DFT results

Formula; Symmetry; System; expt.; Functional; Work function φ [eV]
Nb2Ta5(11-20); #191; -; -; r2SCAN; 3.6
PdPtHg2; I4/mmm; (112) surface; -; r2SCAN; 4.8
Mo3C2(01-12); #167; -; -; r2SCAN; 3.7
Co6Zr2B(311); #225; -; -; r2SCAN; 4.0
CaGe2; P-3m1; (11-22) surface; -; r2SCAN; 3.4
PtCu3Be4; I4/mmm; (112) surface; -; r2SCAN; 4.7
ScHf4N4; I4/m; (110) surface; -; r2SCAN; 2.8
GeAs; Pbam; (110) surface; -; r2SCAN; 5.0
Co3Mn(041); #65; -; -; r2SCAN; 4.8
TaHfCN(10-12); #164; -; -; r2SCAN; 3.7
PdRh2NiY4(0001); #166; spin polarization neglected; -; PBEsol; 3.3
AlGa2Lu(001); #63; -; -; r2SCAN; 4.3
V2C; P-3m1; (01-11) surface; -; r2SCAN; 4.7
Sc2BC2(110); #139; -; -; r2SCAN; 3.2
Fe8Co3Ga; P4/mmm; (113) surface; -; r2SCAN; 4.9
Re2WHfN6(100); #38; -; -; r2SCAN; 3.2
L12 InMg3(111); -; -; -; r2SCAN; 3.8
Sn2NiLa(110); #63; spin polarization neglected; -; r2SCAN; 3.3
tetragonal tungsten disilicide(103); -; -; WSi2 (I4/mmm): work function = 4.62 eV; r²SCAN+rVV10; 4.6
Cu2Ba(11-22); #191; -; -; r2SCAN; 2.5
MoVTi2C4(10-12); #194; -; -; r2SCAN; 4.2
Cs8Te(310); #87; -; -; r2SCAN; 1.9
Hf3C(010); #71; -; -; r²SCAN+rVV10; 3.6
Sr2N (strontium subnitride); #166; (10-17) facet; -; r2SCAN; 2.3
NbP2 (niobium diphosphide); #12; (20-1) facet; -; PBEsol; 5.0
Al2CoHf(021); #63; spin polarization neglected; -; r2SCAN; 4.1
Ta2NbRh; Fm-3m; (211) surface; -; r2SCAN; 3.9
Pt2Si (diplatinum silicide); #225; (110) facet; Pt2Si (I4/mmm): work function = 5.6 eV (approximate mid-value of reported values); r2SCAN; 5.2
Ni4FeGd(021); #65; -; -; r2SCAN; 4.0
TiKAs(001); #129; -; -; r2SCAN; 2.4
RuMoGe(110); #216; -; -; r2SCAN; 4.4
IrRhGd2B4(101); #11; -; -; r²SCAN+rVV10; 2.8